At the r²SCAN level, a film, in (110) orientation, of Sc₃GaO (about 13 Å thick (on the ordered crystal's own axes)) shows a DOS within ~0.2 eV of E_F of 0.749 states/eV per atom. At the PBEsol level, ScZr4Cu (P4/mmm) shows a DOS within ~0.2 eV of E_F of 1.152 states/eV per atom. According to vdW-DF-cx, Ta₆CrRu (I4/mmm) has a DOS within ~0.2 eV of E_F of 0.644 states/eV per atom. At the SOGGA level, Cu4Zn3Al2 (P-3m1) shows a DOS within ~0.2 eV of E_F of 0.171 states/eV per atom. At the HSE06 level, the (001) face of ScNi₄As₂ (P4₂/mnm) (5.6 Å film) shows a DOS within ~0.2 eV of E_F of 0.548 states/eV per atom. At the LDA level, the (110) surface of TaNbW2 (Fm-3m) (11.3 Å film) shows a DOS within ~0.2 eV of E_F of 0.806 states/eV per atom. At the PBEsol level, the (100) face of HfCrSi (Pnma) (13.3 Å film) shows a DOS within ~0.2 eV of E_F of 0.618 states/eV per atom, a spin polarization around the Fermi energy of 8.91 % and a maximum atom-resolved spin moment of 2.680 Bohr magnetons. According to HSE06, the (110) face of MgTaPt₂ (P4/mmm) (8.1 Å film) has a DOS within ~0.2 eV of E_F of 0.468 states/eV per atom.